Computed values

## CdSe2Te3Zn4 (11-20) (space group R3m, No. 160), 8.4 Å film
LDA results
remark: doubtful: it includes the strain energy of another functional's geometry
surface formation energy: 0.34 J/m²

## ErGe2Ni2 (space group I4/mmm, No. 139)
HSE06 results
density of electronic states g(E) within roughly 0.2 eV on either side of the Fermi level: 0.464 states/eV per atom
spin polarization around the Fermi energy: -6.48 %
highest spin moment of any atom: 3.032 μB

## HNZr (space group P4/nmm, No. 129)
r²SCAN results
strong-absorption edge at α = 10 × 10⁴ cm⁻¹: 2.634 eV
spectral reflectance at 589 nm: 28.09 %
refractive index at 589 nm: 3.254
optical extinction coefficient at a wavelength of 589 nm: 0.065
refractive index at 193 nm: 2.219
optical extinction coefficient at a wavelength of 193 nm: 1.836

## GaPtSc (space group P-6m2, No. 187), Nb(Sc), 1 in 12
r²SCAN results
remark: doubtful: the cells may differ in a second way, such as a distortion that only some of them made, so their differences needn't come from the stated change
lattice parameter a: 4.326 Å
unit-cell edge length c: 3.189 Å
average distance from the impurity site to the 14 nearest atoms: 2.984 Å
volumetric strain based on volume per atom: -0.325 %